DFT results

Task: estimate the r2SCAN+rVV10 result for triclinic CuIBr5 (P-1).
Answer: theoretical band gap 0.41 eV

Task: estimate the r2SCAN+rVV10 result for Ca5YSe6 (C2/m).
Answer: Ca 3d contribution to N(EF) in states per eV per Ca atom 0.27, Y 4d contribution to N(EF) in states per eV per Y atom 0.81 and Se 4p contribution to N(EF) in states per eV per Se atom 0.025

Task: estimate the r²SCAN result for orthorhombic Ca2YPt (Amm2).
Answer: theoretical band gap 0.00 eV

Q: What does r2SCAN+rVV10 give for C8H8Cl2N4Pd (P-1)?
A: The ⟨V_Bader⟩(Pd) is 18.6 Å³, the ⟨V_Bader⟩(C) is 10.4 Å³, the ⟨V_Bader⟩(N) is 12.3 Å³, the ⟨V_Bader⟩(H) is 5.6 Å³ and the ⟨V_Bader⟩(Cl) is 30.7 Å³.

Q: What does r²SCAN give for V2Ir9Cu (P4/mmm)?
A: The plasma frequency is 5.00 eV, the Fermi-surface rms average of vF is 4.49 ×10⁵ m/s, the product of resistivity and mean free path is 9.73 ×10⁻¹⁶ Ω m², the minimum plasma frequency is 3.89 eV, the plasma frequency along the direction where it is highest is 5.46 eV and the product of bulk resistivity and mean free path (ρ0λ) along the optimal axis is 8.00 ×10⁻¹⁶ Ω m².

Task: estimate the r2SCAN+U result for trigonal K4MnMo4O15 (P-3).
Answer: Mo–O nearest-neighbor distance 1.74 Å, Mn–O nearest-neighbor distance 2.12 Å and K–O nearest-neighbor distance 2.64 Å

Task: estimate the r²SCAN result for cubic ZrFeNiAl (F-43m).
Answer: logarithmic derivative of the magnetic moment with respect to volume 2.66 and bulk modulus (K) 140 GPa

Q: What does r2SCAN+rVV10 give for monoclinic La5YAs6 (C2/m)?
A: The C46 is 18.2 GPa.

Task: estimate the r2SCAN+U result for monoclinic TlMnCr2O8 (C2/m).
Answer: occupation n_3d per Cr atom 3.9, mean energy of the filled chromium 3d states measured from the valence band edge -4.39 eV, occupation n_2p per O atom 4.7 and mean energy of the filled oxygen 2p states measured from the valence band edge -3.02 eV

Task: estimate the r2SCAN+U result for orthorhombic Sr2GdCu2GaO7 (Ima2).
Answer: occupation n_4s per Ga atom 0.5, mean energy of the filled gallium 4s states measured from the valence band edge -5.60 eV, occupation n_4p per Ga atom 0.8, mean energy of the filled gallium 4p states measured from the valence band edge -3.23 eV, occupation n_2p per O atom 5.1 and mean energy of the filled oxygen 2p states measured from the valence band edge -2.44 eV

Q: What does HSE06 give for monoclinic CsScP2Se3S4 (C2)?
A: The theoretical direct band gap is 2.71 eV and the theoretical band gap with SOC is 2.68 eV.

Task: estimate the r2SCAN+rVV10 result for rhombohedral C12H18F12FeN6Sb2 (R-3).
Answer: average Fe Bader charge 1.46 e, average Sb Bader charge 3.39 e, average C Bader charge 0.52 e, average N Bader charge -1.36 e, average H Bader charge 0.13 e and average F Bader charge -0.73 e

Q: What does r²SCAN give for monoclinic SrY(BO3)2 (C2/c)?
A: The density is 3.86 g cm⁻³.

Q: What does r²SCAN give for monoclinic PbCm2Si2S8 (Cc)?
A: The energy above hull (E_hull) is 0.0 meV/atom, the cohesive energy is 4.70 eV/atom, the density is 5.47 g cm⁻³, the net magnetisation is 14 μB per formula unit and the E_form (SOC) is -1.337 eV/atom.

Q: What does r²SCAN give for orthorhombic Y3Sc2Al3 (Immm)?
A: The imaginary part of the dielectric constant due to interband transitions at 0.5 eV is 19, the imaginary part of the dielectric constant due to interband transitions at 0.75 eV is 21, the imaginary part of the dielectric constant due to interband transitions at 1 eV is 27, the imaginary part of the dielectric constant due to interband transitions at 1.25 eV is 28, the imaginary part of the dielectric constant due to interband transitions at 1.5 eV is 28 and the imaginary part of the dielectric constant due to interband transitions at 2 eV is 25.

Task: estimate the r²SCAN result for orthorhombic VFe14Ge (Cmmm).
Answer: worst-axis ρ0λ 15.5 ×10⁻¹⁶ Ω m² and degree of spin polarization of the current 53 %